Calculated properties

crystal  symmetry  system  method  remark  result
[Al(C₃H₂O₄)₃]³⁻ dissolved in water  -  octahedral, singlet, ligand bound by 6 carboxyl O; ligand, in any protonation state: malonate  B3LYP-D4/C-PCM with no outer waters  -  shortest distance from Al to a coordinated carboxyl O atom 1.893 Å; greatest interatomic distance between aluminum and a carboxyl oxygen bonded to it 1.898 Å
Ti  #194  solute Os atoms  RPBE on r2SCAN geometries  the same calculation in r2SCAN missed its lab check on differences between solutes; this route is in doubt  activation energy for vacancy-mediated diffusion at equilibrium, referenced to the most stable site 2.71 eV
gas-phase oxidative addition Mo(CH2CHCH2)Cp(CO) + CH4 → MoH(CH2CHCH2)(CH3)Cp(CO)  -  -  PBE0-D3(BJ)//ωB97X-D3(BJ)  the same calculation in ωB97M-V missed its lab check on transition metals' reaction enthalpies; the path may end in a higher isomer of the product  enthalpy of reaction at 298 K -6.1 kJ mol⁻¹
bixbyite In₂O₃  #206  F-Zr pair (Fᵢ–Zr_In), charge +1, spin 1/2, on the In site with 6 O at a mean 2.19 Å, about C1 symmetry, nucleus: In with 6 O at 2.11 to 2.33 Å, 2.33 Å from the atom with the most spin  DD-PBE0 on HSE06 geometries  a lower, rearranged state exists  quadrupolar coupling constant C_Q of ¹¹⁵In 141 MHz; ∫(ρ↑ − ρ↓) dV over the atom's Voronoi cell -0.003 electrons
N on O's site near the interface of amorphous HfO2 on amorphous InGaZn4O7  -  2.7 Å into the amorphous InGaZn4O7 from interface 1  hybrid DFT (HSE06)  one site in one model; one charge is only metastable; the glass itself may hold the carrier; includes a wider rearrangement of the stack; an unsure charge correction; its depth differs with its charge; this method missed its lab check  +3/+2 CTL referenced to the VBM of amorphous InGaZn₄O₇ 2.78 eV
H₂* splitting into 2 H* on Ru(0001) precovered with 3.1 Me-amd per nm²  -  1.59 nm² cell, Me-amd: N,N'-dimethylacetamidinate  r2SCAN+rVV10//rev-vdW-DF2  the same calculation in rev-vdW-DF2 missed its lab check on clean surfaces' barriers; no saddle was found on the path; the clean surface's cell may differ in width  change in peak energy of the proposed reaction pathway from the clean surface, both referenced to the gas phase 0.21 eV
wurtzite-structure ZnO(101̄0) fluorinated with 11.9 F/nm²  -  etch step HBr(g) → Br (on 2 Zn) + H (on 1 O), with the surface's O-Zn formed, and F-Zn and O-Zn parted (HBr splitting its H-Br bond, starting over Zn and O), simulation box with 1.34 nm² in-plane area  r2SCAN+rVV10  the surface is metastable, as it has a lower form; charges from the smooth valence density  Bader charge summed over all atoms from the incoming gas in the adsorbed-product configuration 0.12 e
a-InGaO (In:Ga = 1:2)  -  O atom (bonded to 3 In; 2.59 Å from the defect) at an O vacancy holding one H (charge -1; as H on metal; the missing O was bonded to 2 Ga; nearest metals Ga at 1.4 Å, Ga at 1.7 Å, Ga at 2.6 Å, In at 2.9 Å and In at 3.5 Å)  DFT (r2SCAN)  not checked against measurements; a learned potential made the glass; metals trap two of the electrons, and in HSE06 such forms are almost never as stable as charge +1; without the cell's charged background, about 0.2 eV higher per unit of positive charge; with the core hole its sign may differ  initial-state contribution to the O 1s binding energy shift from the average over O atoms in the defect-free film -0.61 eV; initial-state O 1s core-level binding energy shift relative to the same atom in the defect-free structure -0.18 eV
Pt6 on θ-TaN(0001) terminated by a full NH layer in place of the next N  -  lowest total energy among the structures sampled, no cluster-surface reaction  RPBE  the same calculation in r2SCAN+rVV10 missed its lab check; a lower flat form between the capping groups may have been missed; another search's cluster is lower in this method; a larger cell may hold a lower, longer shape; rests on an intact structure that is metastable against reacting with the surface; an idealized termination  binding energy per atom relative to isolated adatoms (positive = bound) 1.88 eV; binding energy of one atom to the rest of the adsorbed cluster, relative to an isolated adatom (positive if bound) 2.34 eV; energy per metal atom referenced to the bulk phase of the metal 1.79 eV; E_b = (E_slab + n E_atom − E_cluster/slab)/n 3.04 eV; energy required to break up into separate 4- and 2-atom clusters on the surface 3.27 eV; energy required to break up into separate 3- and 3-atom clusters on the surface 2.26 eV
isolated Fe atom adsorbed on bare α-SiO₂(0001) terminated by Si–O–Si siloxane bridges  -  -  transition-state theory on PBEsol  the same calculation in r2SCAN+rVV10 missed its lab check on barriers; the prefactor is assumed, and may be tenfold off; only a scale, as the barrier is under 3 kT  jump rate per path along the easiest diffusion direction at 250 °C 9.3e+11 s⁻¹; jump rate per path along the easiest diffusion direction at 400 °C 2.1e+12 s⁻¹
Pt(111), with a quarter layer of O in fcc hollows (2×2)  -  reaction Pt(MeCp)Me3 → C9H15Pt* + H* (dissociative adsorption), 1.07 nm² cell  rev-vdW-DF2//r2SCAN+rVV10  r2SCAN+rVV10 missed its lab check on barriers; its electronic state is in doubt  barrier height referenced to the adsorbed state 1.07 eV; E_TS relative to separated reactants 0.00 eV; reverse activation energy 0.48 eV; overall kinetic barrier (largest cumulative energy climb between any state and a later one) 1.07 eV
hydroxylated (001) surface of anatase TiO₂ with 4.7 terminal OH groups per nm²  -  C atom (in C12H21O2Ti; bonded to 3 H and C; one of 5 alike) of the adsorbed product of the step O-H* + Ti(C5Me5)(OMe)3 → O-Ti(C5Me5)(OMe)2* + MeOH, adsorbate coverage of 0.78 per nm²  HSE06 ΔSCF on r2SCAN+rVV10 geometries  its lab check passed, but had no case like this; the real surface's full reconstruction is left out; the product may have lower forms  C 1s binding energy (referenced to the vacuum level of the adsorbate-free surface, calibrated to one measured line) 290.57 eV
a-InZnO (In:Zn = 5:1)  -  In atom (bonded to 5 O at 2.06 to 2.17 Å), quenched structure 3, no defects  DFT (r2SCAN)  such values missed their lab check, which had only other elements; a learned potential made the glass  ¹¹⁵In quadrupolar coupling constant C_Q 235 MHz; asymmetry parameter of the nuclear quadrupole interaction 0.73
monoclinic ZrO₂  -  vacancy-Nb pair (VO–NbZr), charge 0, spin 1/2, on the O site with 4 Zr at a mean 2.21 Å, about C1 symmetry, nucleus: Zr with 7 O at 2.05 to 2.27 Å, 3.57 Å from the atom with the most spin  hybrid DFT (HSE06)  hardly checked against measurements for such a metal; the isotropic part is numerically unsure by about 3 MHz; the isotropic part lacks core polarization  zirconium-91 principal hyperfine coupling (smallest in magnitude) -4.33 MHz; ⁹¹Zr principal hyperfine coupling constant of intermediate magnitude -5.15 MHz; ⁹¹Zr principal hyperfine coupling constant of largest magnitude -5.97 MHz
H₂ on Al/Co-terminated CoAl(110) with 7.7 preadsorbed CH₃ per nm²  -  slab area 0.91 × 10⁻¹⁴ cm² per cell  r2SCAN+rVV10//rev-vdW-DF2  the same calculation in rev-vdW-DF2 missed its lab check on clean surfaces; it may split as it lands; an adsorbed state may be short-lived; the slab's lower magnetic state isn't used  change in adsorption energy relative to the clean surface (positive = weaker binding) -0.02 eV
HfO2  Pca21  N on O's site next to Sc on Hf's site, charge +3, spin 1/2, on the O site with 3 Hf at a mean 2.10 Å, about C1 symmetry, nucleus: Sc with 6 O at 1.96 to 2.27 Å and 1 N at 2.29 Å, part of the defect, 2.29 Å from the atom with the most spin  hybrid DFT (HSE06)  the electron may be partly the host's own  ∫(ρ↑ − ρ↓) dV over the atom's Voronoi cell 0.013 electrons; N_s↑ − N_s↓ in the atom's PAW sphere -0.001 electrons; atomic d spin population ρ_d (PAW sphere) 0.009 electrons